Computed values

SnAgIrHf (I4̄m2) was studied in PET-OMAD-S (machine-learned potential) (remark: doubtful: it relaxed to a cell whose proportions differ from the given one's by over 8%), where its energy of formation equals -0.37 eV per atom.
Within r²SCAN+SOC, MgPb3S2Se2 (R3m) (remark: doubtful: it includes the strain energy of another functional's geometry) is found to have an energy of formation of -0.77 eV per atom.
RuNbGe (P6̄m2) was studied in SCAN, where its energy of formation equals -0.47 eV per atom.
Within r2SCAN, AlGa₅As₆ (P31m) is found to have an energy of formation of -0.48 eV per atom.
Within r²SCAN+D3(BJ)-ATM, CdCuAgSiSe₄ (I4̄) is found to have an energy of formation of -0.44 eV per atom.
RhCsFrF₅ (Pmmm) was studied in r2SCAN, where its energy of formation equals -2.47 eV per atom.
Cd2Sn2BiAs3 (C2) was studied in PBEsol, where its energy of formation equals -0.02 eV per atom.
Mg₄SiGeO₈ (I4̄) was studied in r2SCAN, where its energy of formation equals -2.75 eV per atom.
RhNiY (P6̄m2) was studied in HSE06, where its energy of formation equals -0.60 eV per atom.
Within r²SCAN+rVV10, L12 Rh₃Ti (remark: doubtful: it includes the strain energy of another functional's geometry) is found to have an energy of formation of -0.67 eV per atom.
Within SevenNet-l3i5 (machine-learned potential), GaGe₂SbSe₅ (P3m1) (remark: doubtful: it includes the strain energy of another functional's geometry) is found to have an energy of formation of -0.26 eV per atom.
Within r2SCAN, TiNH (F-43m) is found to have an energy of formation of -0.99 eV per atom.
Within PET-OMAD-S (machine-learned potential), Cd₂K₂SSe₂ (C2/m) is found to have an energy of formation of -0.87 eV per atom.
CrVMoWC₂ (P4mm) was studied in LAK, where its energy of formation equals 0.04 eV per atom.
Ga₄N₃As (Pmm2) was studied in r2SCAN, where its energy of formation equals -0.36 eV per atom.
LaMgGe₂ (P4/mmm) was studied in r2SCAN, where its energy of formation equals -0.47 eV per atom.